formula & space group & method & result \\
\hline
Sr$_8$Fe$_3$N$_8$ & C2/m & r²SCAN & average Bader volume of Sr 19.0 Å3; average Bader volume of Fe 19.8 Å3; average Bader volume of N 18.3 Å3 \\
BaAg2Sb2 & P4/nmm & r2SCAN+rVV10 & average Bader volume of Ba 27.7 Å3; average Bader volume of Ag 22.4 Å3; average Bader volume of Sb 30.7 Å3 \\
Ir$_2$GeSb & Pmc2$_1$ & r²SCAN & average Bader volume of Ir 19.4 Å3; average Bader volume of Ge 13.7 Å3; average Bader volume of Sb 17.3 Å3 \\
YNiSb & P6$_3$/mmc & r²SCAN & average Bader volume of Y 16.0 Å3; average Bader volume of Ni 18.0 Å3; average Bader volume of Sb 29.2 Å3 \\